Within MACE-MPA-0 (machine-learned potential), C2Hf3N3V2 [R3m, No. 160] is found to have a bulk modulus of 265 GPa.

Within PET-OMAD-S (machine-learned potential), AgGa3AsPSe2 [P1] is found to have a transverse sound velocity v_t of the polycrystalline aggregate of 2.297 km/s and an elastic-constant Debye temperature T_D of 269.6 K.

Within r²SCAN-L, WCu3 [Fm-3m] (-1.2% biaxial strain in the (001) plane) (remark: doubtful: the average over energy may be far from the value at the Fermi level itself, and can even change the other way) is found to have a DOS within ~0.2 eV of E_F of 0.605 states/eV per atom.

Within PBEsol+DMFT, Al5NiTiW [P2, No. 3] is found to have a calculated band gap of 0.00 eV.

Cu5Lu [F-43m, No. 216] (in the UCu5 lattice) was studied in r²SCAN+SOC, where its calculated band gap equals 0.00 eV.

Within r²SCAN-L, CoCrO6Y2 [R-3, No. 148] (remark: doubtful: it includes the strain energy of another functional's geometry) is found to have an E_f of -2.77 eV atom⁻¹.

Within MACE-MPA-0+D3(BJ) (machine-learned potential), BiClH2I3Sc [P3m1, No. 156] is found to have an E_f of -0.92 eV atom⁻¹.

AuPd7 [Fm-3m, No. 225] was studied in WC, where its volume equals 15.0 Å3/atom.

cubic SnTe (-1.6% [001] uniaxial strain) was studied in HSE06 hybrid DFT, where its calculated band gap equals 0.16 eV. When unstrained SnTe (NaCl type, Fm-3m) is measured, the band gap is 0.18 eV (300 K).

Within DFT (PBEsol), Ni3GeSe4 [Fmm2] is found to have a volume of 19.4 Å3/atom.

MgS4Zn3 [R3m, No. 160] was studied in DFT (PBEsol), where its E_f equals -0.95 eV atom⁻¹.

Ti4Ir2Si3Ge [Imma] was studied in DFT (PBEsol), where its E_f equals -0.89 eV atom⁻¹.

I3In2Na [Immm, No. 71] was studied in DFT (PBEsol) (remark: without LO-TO splitting), where its top zone-centre optical mode equals 129 cm^-1.

orthorhombic CrI2 was studied in SevenNet-0+D3(BJ) (machine-learned potential) (remark: doubtful: it relaxed to a cell whose proportions differ from the given one's by over 8%), where its shear modulus (VRH average) equals 12.24 GPa, its Young's modulus E in the Hill approximation equals 31.29 GPa and its ν_H equals 0.279.

Bi2HgSn2 [I4/mmm, No. 139] was studied in r²SCAN+SOC (remark: doubtful: it includes the strain energy of another functional's geometry), where its E_f equals 0.18 eV atom⁻¹.

CdCu2GeTe4 [Ama2, No. 40] (in the Cu2CdSiTe4 lattice) was studied in r2SCAN meta-GGA, where its nearest-neighbor distance averaged over all atoms equals 2.603 angstrom and its average distance from the Ge site to its 4 nearest neighbors equals 2.647 angstrom.

SiZr [Cmmm, No. 65] (in the TaSi lattice) was studied in DFT (PBEsol), where its DOS within ~0.2 eV of E_F equals 0.486 states/eV per atom and its average Fermi velocity equals 4.940 10⁵ m/s.

Within DFT-LDA, C5H5NSe3 [P-1, No. 2] is found to have a m_h* (harmonic average over directions) of 2.401 m₀.

O6SnTa2 [C2/c, No. 15] (-1% [010] uniaxial strain) was studied in HSE06 hybrid DFT, where its calculated lowest direct band-gap energy E_dir equals 3.122 eV, its strain energy equals 0.626 meV/atom and its uniaxial stress (+ tensile, − compressive) equals -1.544 GPa.

C4H10Se [P1, No. 1] (biaxially strained by +1.5% in the (010) plane) was studied in HSE06+D3, where its calculated band gap equals 4.80 eV.

BN [P-6m2, No. 187] (uniaxially strained by +3% along [1-100], zero transverse strain) was studied in HSE06 hybrid DFT (remark: doubtful), where its CBM effective mass equals 0.71 m₀.

MoO4Pb [I41/a, No. 88] (at a pressure of 16 GPa) was studied in DFT (PBEsol), where its m_h* (harmonic average over directions) equals 0.909 m₀.

Al3Hf3NiPt2 [P-62m, No. 189] was studied in r²SCAN+SOC, where its calculated band gap equals 0.00 eV.

Within DFT (PBEsol), LiO4Re [I41cd, No. 110] (remark: without LO-TO splitting) is found to have a top zone-centre optical mode of 1008 cm^-1.